* LiCdHgGaTe<sub>4</sub> (#82): PBEsol+D3(BJ) harmonic mean of the directional hole effective masses 0.217 m₀, G<sub>Hill</sub> 12.92 GPa, Hill Young's modulus E<sub>H</sub> 35.02 GPa, maximum zone-centre vibrational frequency of the computational cell 353.4 1/cm, E<sub>mix</sub> (ref. LiHg<sub>2</sub>GaTe<sub>4</sub> and LiCd<sub>2</sub>GaTe<sub>4</sub>, both I-42m) 1.061 meV atom⁻¹, isotropic Poisson ratio (VRH) 0.356
* Ga<sub>4</sub>Al<sub>3</sub>As<sub>7</sub> (#1), Al-site Pb (site 2 of 2), sublattice concentration 1/6: TASK (remark: doubtful: the moment doesn't fit the electron count, so bands are partly filled on this k-mesh) total magnetization of the cell 0.836 μ_B, maximum local spin moment 0.096 μ_B